ωB97M-V//r2SCAN+rVV10 with a CCSD(T) cluster correction predicts that the reaction OH* + EtOH → OEt* + H2O (EtOH = ethanol) on methylated amorphous SiO2 (a model of SiOCH), with 2.8 Si-CH3 and 1.4 OH per nm² (1.45 nm² cell) (remark: not checked against measurements; one patch of a glass that a learned potential made; the slab may have a lower form) has a reaction energy before product desorption, relative to the separated reactants of -0.54 eV, an E(separated products) − E(separated reactants) of -0.23 eV and an energy cost of desorbing the volatile by-product of 0.31 eV.
RPBE//rev-vdW-DF2 predicts that the cleavage of adsorbed SiFN(CH₃)₂ into adsorbed SiN(CH₃)₂ and one F adatom on the Si-terminated (021) face of TiSi₂ in the C49 structure (lattice constants ordered a < c < b) (remark: not checked against measurements) has a reaction energy with each species adsorbed separately of -0.21 eV.
r2SCAN+rVV10 predicts that the reaction Si2Cl6 → Si(SiCl3)Cl2* + Cl* at a full inhibitor layer of aniline (bound by aniline → C6H6N* + ½ H2; 2.0 per nm²), less one molecule per cell, on bare tungsten(110) (in-plane cell area 1.48 nm²) (remark: not checked against measurements; other bonds change too) has a reaction energy before product desorption, relative to the separated reactants of -4.49 eV.
RPBE//rev-vdW-DF2 gives SiHI* → SiH* + I* on the Si-terminated tetragonal WSi₂(112) surface (remark: not checked against measurements) a reaction energy with each species adsorbed separately of -0.34 eV.